Formula	Space group	System	Functional	Calculated direct band gap [eV]
ordered CdPbSe0.5Te1.5	P3m1, No. 156	-	HSE06	2.079
H4GeNCl3	R3, No. 146	-	evGW@r2SCAN	5.645
PdRb2SSe	Imm2, No. 44	-	r2SCAN+D3(BJ)-ATM	1.719
La2NbAsO8	I-4m2	-1% biaxial strain in the (100) plane	evGW@r2SCAN	7.934
CaCs2Cl2I2	I4/mmm, No. 139	+1.5% strain applied along the [100] axis	B3PW91	5.784
PbZrMgO5	P-1, No. 2	-	HISS+SOC	3.984
Ga2KF7	Cmmm, No. 65	-	ωB97X	11.77
ordered Sc0.5In0.5N	R3m, No. 160	ε_biax = -0.5% in the (0001) plane	rSCAN	1.692